HSE06 gives a random alloy of Ge0.619Ti0.381O2 (space group P42/mnm) a calculated band gap of 3.49 eV.
HSE06 gives the (112) surface of scheelite-type LuVO4 (space group I41/a) (ending in O over 2 O, from the bulk band edges) a VBM depth below vacuum of 8.48 eV.
HSE06 predicts that a Mg_Hf-Ti_Hf pair in ferroelectric orthorhombic hafnium oxide (remark: the host may rearrange around Mg_Hf–Ti_Hf(0)) has a (0/2-) transition level above the valence band of 1.50 eV and a (0/2-) transition level below the conduction band of 4.59 eV.
r²SCAN with HSE06 band edges gives O_Te in As1 Ru1 Te1 (space group P2₁/c) (remark: further charges may be stable) a number of unpaired electrons per defect of charge +2 of 0.00, a number of unpaired electrons per defect of charge 0 of 0.00 and a number of unpaired electrons per defect of charge -1 of 1.
r²SCAN gives the C15 HfCo₂ (110) surface (space group Fd3̄m) (outermost layer HfCo, subsurface Co and, on the other side, outermost layer Co, subsurface HfCo) an average surface energy of the two slab faces of 2.63 J/m2 and a directionally averaged mean tensile surface stress f of 1.6 N/m.
HSE06 predicts that Cr_Cu in Al1 Cu2 In1 S4 (space group I4̄2m) has a (+/0) donor level above the valence band of 0.94 eV and a (+/0) donor level below the conduction band of 0.82 eV.
r²SCAN with HSE06 band edges predicts that Zr on Lu's site in LuBiO3 (space group Pnma) has a zero-phonon line for hole capture in charge state -1 of 2.53 eV, a relaxation energy for hole capture in charge state -1 of 0.76 eV, an avg. phonon energy (h⁺ capture at q = -1) of 44 meV, a classical barrier height Eb for nonradiative h⁺ capture at q = -1 of 1.01 eV, a PL band maximum ħω_max for radiative capture of a VBM hole in charge state -1 of 1.76 eV and a photoluminescence linewidth at 300 K for recombination of a valence-band hole with the defect in charge state -1 of 0.52 eV.
r²SCAN gives the (100) surface of Cr3Si (space group Pm-3n) (ending in half a plane of Cr over Cr2Si) an outward relaxation of surface Cr atoms relative to the slab center of 0.22 Å.
HSE06 predicts that the (11-2) surface of AsTeSe (space group C2/m) (ending in AsTeSe over AsTeSe, from the bulk band edges) has a VBM depth below vacuum of 4.99 eV.
r²SCAN with HSE06 band edges predicts that P on Si's site in CaZrSi2O7 (space group C2) has a zero-phonon line for hole capture in charge state 0 of 5.15 eV, a relaxation energy for hole capture in charge state 0 of 1.09 eV, an avg. phonon energy (h⁺ capture at q = 0) of 89 meV, a lower limit of the Huang-Rhys parameter for hole capture at q = 0 of 12.2, a classical barrier height Eb for nonradiative h⁺ capture at q = 0 of 3.79 eV and a PL band maximum ħω_max for radiative capture of a VBM hole in charge state 0 of 4.06 eV.
r²SCAN gives the F6 Ru1 Sr1 (011̄) surface (space group P1̄) (outermost layer F, subsurface F, F and SrRu) an E_surf of 0.25 J/m2.
r²SCAN gives a random alloy of Ba3VAsO8 (space group R-3m) an average nearest-neighbor distance d(V–O) of 1.71 Å and an average nearest-neighbor distance d(As–O) of 1.69 Å.
r²SCAN+rVV10 with HSE06 band edges gives Hᵢ in Cs1 Pr1 S2 (space group R3̄m) (remark: 4f levels left out) a (+/-) transition level above the valence band of 2.08 eV and a (+/-) transition level below the conduction band of 0.92 eV.
r²SCAN gives the (01-12) surface of Ba3W2O9 (space group R-3c) (ending in O over BaO, from the bulk band edges) a VBM depth below vacuum of 6.33 eV.
HSE06 predicts that an As_Si-C_O pair in quartz (silica) (space group P3₂21) (remark: As_Si–C_O can rearrange into a lower defect) has an E_bind for Fermi energy at mid-gap (isolated defects minus complex) of 2.79 eV and an E_bind for neutral pair from neutral constituents (isolated defects minus complex) of 3.34 eV.
r²SCAN+rVV10 with HSE06 band edges gives Se vacancy in Zn2SnSe4 (space group I-4) (in the growth that favours it most) a defect formation energy ΔHD,q (q = +2, EF = EV) of 1.09 eV, a defect formation energy ΔHD,q (q = +1, EF = EV) of 1.25 eV, a defect formation energy ΔHD,q (q = 0, EF = EV) of 1.59 eV, a defect formation energy ΔHD,q (q = -1, EF = EV) of 3.72 eV and a defect formation energy ΔHD,q (q = -2, EF = EV) of 5.79 eV.